Computed values

CrN2 (space group P-6m2, hexagonal) by HSEsol => computed lowest direct band-gap energy E_dir 1.029 eV
MgSiPAs (010) (space group Cc, monoclinic), film thickness 4.1 Å by HSE => computed lowest direct band-gap energy E_dir 2.002 eV
Cu2MgSe2 (10-11) (space group R-3m, rhombohedral), film thickness 10.0 Å by HSEsol => computed lowest direct band-gap energy E_dir 1.538 eV
Pb4SSe2Te (space group P4/mmm, tetragonal) by r²SCAN+rVV10 => computed lowest direct band-gap energy E_dir 0.297 eV
In2Sr3P4 (001) (space group Pnnm, orthorhombic), film thickness 8.6 Å by HSE => computed lowest direct band-gap energy E_dir 1.401 eV
TlThTe2Br (010) (space group P21/m, monoclinic), film thickness 6.7 Å by HSE => computed lowest direct band-gap energy E_dir 1.910 eV
HgCsBrI2 (001) (space group P21/m, monoclinic), film thickness 8.2 Å by TASK => computed lowest direct band-gap energy E_dir 3.265 eV
Ti2RuNiSb2 (space group I-42d), (110) surface, 8.5 Å film by r²SCAN+rVV10 => computed lowest direct band-gap energy E_dir 0.225 eV